Calculated properties

r2SCAN gives cubic erbium dialuminide [Fd3̄m, No. 227] an absorption cross section per unit volume of a small sphere in water from 400 to 700 nm of 12 μm²/μm³ and an absorption cross section per unit volume of a small sphere in water from 700 to 1350 nm of 4.0 μm²/μm³.
r2SCAN predicts that hexagonal La₃Pt₁₃B₂ [P6/mmm, No. 191] has a 2p-projected electron count per B site in the occupied bands of 2.5 and a mean energy of the filled boron 2p states measured from the Fermi level of -5.24 eV.
r2SCAN gives YRu3B2 [P6/mmm] a main component Vzz of the EFG tensor at Y of 11.0 ×10²¹ V/m², an Y quadrupolar asymmetry parameter ηQ of 0.00, a main component Vzz of the EFG tensor at Ru of -6.52 ×10²¹ V/m², a Ru quadrupolar asymmetry parameter ηQ of 0.82, an absolute value of the nuclear quadrupole coupling constant of ruthenium of 72.5 MHz and a Ru NQR frequency ν_NQR (highest line) of 19.7 MHz.
r2SCAN+U shifted to the HSE06 gap gives orthorhombic strontium molybdate(IV) [Ibam, No. 72] a n∞ of 2.67, an optical permittivity ε_opt of 7.13, a double refraction at long wavelengths of 0.872, an optical anisotropy Δn (589 nm) of 1.172, a photon energy at which the direct absorption coefficient reaches 1 μm⁻¹ of 1.65 eV and a calculated absorption onset energy minus bandgap of 0.47 eV.